DFT results

* Rh (Fm-3m), free-standing 1.67 nm diameter [110] nanowire, 43 atoms per period: r2SCAN meta-GGA (remark: this method missed its lab check on elements' work functions; magnetic here, unlike the bulk, perhaps spuriously) electron work function 4.88 eV
* rutile SnO₂, substitutional fluorine impurity at the oxygen site neighboring a substitutional aluminum impurity at the tin site, charge +1, spin 1/2, about Cs symmetry, nucleus: Sn with 6 O at 2.03 to 2.24 Å, 2.24 Å from the atom with the most spin: HSE06 hybrid DFT (remark: the isotropic part lacks core polarization) a_iso(¹¹⁹Sn) 89.3 MHz, A_dip(¹¹⁹Sn) (A∥ = A_iso + 2A_dip) 5.76 MHz
* WO₂Cl₂* → WOCl₂* + O* on W-precovered, Si-terminated tetragonal WSi₂(112) (18.5 W/nm²), A = 1.24 nm²: harmonic transition-state theory on optB88-vdW//rev-vdW-DF2 (remark: the same calculation in rev-vdW-DF2 missed its lab check on clean surfaces' barriers; the surface itself rearranges; an adsorbed state may be short-lived; it may split as it lands; the barrier may be too high, as the path starts above the reactants' lowest state; the layer is metastable; only an estimate, as no saddle converged; may be too fast, as any rise to the separated fragments isn't counted; further bonds break past the saddle) 200 °C forward rate constant, log10(k/s⁻¹) 0.2, 300 °C forward rate constant, log10(k/s⁻¹) 2.5, 400 °C forward rate constant, log10(k/s⁻¹) 4.1
* H_O (one H on an O site) in amorphous In-Hf-Zn oxide with In:Hf:Zn = 3:1:2, +1 charge state, H–In bond lengths 1.74 Å and 2.31 Å, shortest H···O distance 2.83 Å: r2SCAN meta-GGA (remark: a learned potential made the glass; this method's wavenumbers just missed their lab check) top harmonic frequency among the H vibrations 1660 cm-1, QB(H) -0.39 e
* gallium nitride (GaN), substitutional calcium impurity at the gallium site neighboring a substitutional beryllium impurity at the gallium site, lowest-energy configuration for each charge state: DD-r²SCAN (remark: not checked against measurements) Ω_rel for q = -1 with EF at the valence-band maximum 3.8 Å3, relaxation volume (charge state -1, electron reservoir at the CBM) -2.2 Å3, gradient of formation energy against tensile biaxial strain, (001) plane, charge -1, p-type limit (EF at VBM) -74 meV/%, dE_f/dε for uniaxial stress ∥ [100] (ε > 0 in tension, q = -1, EF = E_VBM, min. over orientations) -34 meV/%, formation energy change per unit tensile strain under [100] uniaxial stress, highest value over orientations, q = -1, EF at the valence band maximum -20 meV/%
* o-HfO₂ (Pca2₁), substitutional fluorine impurity at the oxygen site neighboring a substitutional carbon impurity at the oxygen site, charge 0, spin 1/2, on the O site with 3 Hf at a mean 2.10 Å and the O site with 4 Hf at a mean 2.18 Å, about C1 symmetry, nucleus: F with 3 Hf at 2.19 to 2.29 Å and 1 O at 2.44 Å, part of the defect, 2.79 Å from the atom with the most spin: r²SCAN on HSE06 geometries (remark: this charge is never the stable one; the electron may be partly the host's own) spin density integrated over the atom's Voronoi cell 0.000 electrons
* silicon-rich amorphous SiN:H network in which H makes up 13% of the atoms (Si₅₂N₅₆H₁₆ cell), reaction Si-N + HCl → Si-Cl + H-N of one molecule with one Si-N bond, at a typical 1.71 Å bond making Si–N–Si angles of 105° and 117°, target Si bonded to 4 N, leaving N to 3 Si: r²SCAN+rVV10 (remark: the glass is a bond-switching model) ZPE correction to the energy of the unreacted molecule next to the bond (relative to the free gas and bare glass) 0.06 eV
* amorphous In-Ga-Zn oxide (In:Ga:Zn = 1:1:2), O atom (neighbours Ga at 1.95 Å (which has 4 O), Zn at 2.05 Å (4 O), Ga at 2.14 Å (3 O), Ga at 2.19 Å (5 O); 2.92 Å from the defect) at an O vacancy (charge 0; the missing O was bonded to 2 Ga and 1 Zn; nearest metals Ga at 1.5 Å, Ga at 1.8 Å, Ga at 3.2 Å, Zn at 3.3 Å and Zn at 3.4 Å), 1 eV broadening, energy scale calibrated to ZnO's measured peak: r²SCAN with a full core hole (remark: such values missed their lab check; a learned potential made the glass; includes a lasting rearrangement of the glass) O K-edge absorption onset at a cross section of 0.25 Mb 532.37 eV, centroid energy of the O K-edge absorption spectrum between 528 and 548 eV 538.20 eV, oxygen K-edge absorption peak energy (1st of 4 peaks) 534.2 eV, energy of the 2nd of 4 peaks in the O K-edge XANES 539.1 eV, O K-edge absorption peak energy (3rd of 4 peaks) 542.4 eV, photon energy of the 4th of 4 absorption maxima at the oxygen K edge 544.7 eV
* a-InGaO (In:Ga = 1:5), Ga atom (bonded to 5 O; 3.89 Å from the defect) at interstitial H (charge -1; as H on metal; nearest metals In at 1.8 Å, In at 2.0 Å, Ga at 2.8 Å, Ga at 2.8 Å and In at 3.2 Å): r2SCAN meta-GGA (remark: not checked against measurements; a learned potential made the glass; usually not the lowest form at this charge; includes a lasting rearrangement of the glass; without the cell's charged background, about 0.2 eV higher per unit of positive charge; with the core hole its sign may differ) initial-state ΔBE(Ga 1s) vs. the Ga mean in the defect-free film -0.39 eV, initial-state Ga 1s core-level shift (CLS) from the same atom's binding energy in the pristine structure -0.20 eV
* amorphous mixed oxide of indium, gallium and zinc in the atomic proportions 3:1:1, In atom (bonded to 5 O; 3.37 Å from the defect) at an O vacancy (charge +2; the missing O was bonded to 2 In and 1 Ga; nearest metals Ga at 1.7 Å, In at 2.1 Å, In at 2.3 Å, In at 3.2 Å and Ga at 3.3 Å): LAK on r²SCAN geometries (remark: such values missed their lab check, which had only other elements; a learned potential made the glass) ¹¹⁵In quadrupole coupling C_Q (eQV_zz/h) -181 MHz
* [PdBr(H₂O)₃]⁺ in aqueous solution, square planar, S = 0: B3LYP-D4/C-PCM with 12 explicit outer waters mean Pd–Br bond distance 2.449 Å, average Pd–O distance to the coordinated water molecules 2.063 Å, hydrogen-bond number NHB (donor: solute, acceptor: outer waters) 6, number of H-bonds accepted from outer-shell waters 3
* Gd-doped polar orthorhombic Hf₀.₇₅Zr₀.₂₅O₂ (Pca2₁) with Gd on 6.25% of cation sites and charge-compensating vacancies on 1.56% of O sites, unstressed, one Hf₂₃Zr₇Gd₂O₆₃ special quasi-random structure, single-domain, long axis labelled 1, positive 3 along the polarization relative to the fluorite parent phase: DFT-LDA (remark: not checked against measurements) piezoelectric strain coefficient d33 -3.0 pm/V, piezoelectric strain coefficient d31 -0.5 pm/V, piezoelectric strain coefficient d32 -2.4 pm/V, piezoelectric strain coefficient d15 -1.2 pm/V, piezoelectric strain coefficient d24 8.1 pm/V, film piezoelectric modulus d33,f under substrate clamping, along c -4.06 pm/V